Ga_i near the amorphous SiO2/amorphous InGaZnO4 interface, model 2, 0.9 Å from interface 2 on the a-InGaZnO4 side, q = +3: 5 O neighbours, q = +1: 3 O + 1 Si neighbours
functional: HISS
remark: one site in one model; the glass itself may hold the carrier; includes a wider rearrangement of the stack; not converged with the cell's size; an unsure charge correction; the same calculation in HSE06 missed its lab check
transition level above valence band of amorphous InGaZnO4 (+3/+1): 3.45 eV

N replacing O near the interface of an amorphous Al2O3 layer on amorphous InGaZnO4, 0.4 Å from interface 2 in a-Al2O3, coordinated by 2 Al and 2 In
functional: r2SCAN
remark: one site in one model; the glass itself may hold the carrier; includes a wider rearrangement of the stack; an unsure charge correction; the same calculation in HSE06 missed its lab check
transition level above valence band of amorphous InGaZnO4 (+5/+4): 0.34 eV
transition level above valence band of amorphous InGaZnO4 (+4/+2): 0.90 eV

a Ga vacancy with added H near the interface of amorphous HfO2 on amorphous InGaZnO4, 1.0 Å into the amorphous InGaZnO4 from interface 1
functional: TASK
remark: one site in one model; the glass itself may hold the carrier; includes a wider rearrangement of the stack; an unsure charge correction; a broken-symmetry spin state; its depth differs with its charge; the same calculation in HSE06 missed its lab check
transition level above valence band of amorphous InGaZnO4 (+4/+1): 0.38 eV